First-principles data

| formula | space group | system | theory | remark | result |
|---|---|---|---|---|---|
| Ta3C2O(310) | C2/m | - | r²SCAN | - | vacuum work function 3.24 eV |
| cubic AgCs2SbCl6(210) | - | - | r²SCAN+rVV10 | perhaps lowered by a distortion | surface formation energy 0.32 J m-2 |
| Ti2CaBaO6 | Amm2 | - | r²SCAN | - | electron effective mass in the lightest direction 0.57 m₀; electron effective mass in the heaviest direction 31.41 m₀; energy separation to the next conduction band at the CBM 1.32 eV; minimum energy separation to the next conduction band for states near the CBM 1.08 eV; energy separation between the CBM and the opposite-spin conduction band edge 0.00 eV; lowest hole effective mass in any crystal direction 0.97 m₀ |
| HfB12 | Fm-3m | element: Hf | r²SCAN, harmonic | - | square root of the one-axis MSD of hafnium atoms at 298 K calculated with the r²SCAN functional 0.08 Å |
| Al17O21N3 | P1 | - | r²SCANh | - | V/N 9.1 Å3/atom |
| Ni2SrSi(001) | Pmmn | spin-paired calculation | r²SCAN+rVV10 | - | surface formation energy 0.89 J m-2 |
| MoB | I41/amd | (110) surface | PBEsol | - | vacuum work function 4.83 eV |
| SnGa4Sb2Se | I-4 | temperature: 600, bands: hse06, doping: 19 | r²SCAN's bands fitted to HSE06's (with spin-orbit coupling) | - | HSE06+SOC band gap of the bands used (negative for band overlap) 0.36 eV |
| CoCrSi | Pnma | - | r²SCAN, at 300 K with vibrations | - | equilibrium volume at room temperature (r2SCAN + phonons) 12.09 Å3/atom |
| SrGa2Te4 | Cccm | - | r²SCAN | - | r2SCAN high-frequency relative permittivity 7.83 |
| V3GaC | Cmcm | - | isotropic Eliashberg theory in PBEsol | - | isotropic Eliashberg T_c 0.6 K |
| VAcO4(100) | I4_1/amd | - | r²SCAN+rVV10 | - | surface formation energy 0.63 J m-2 |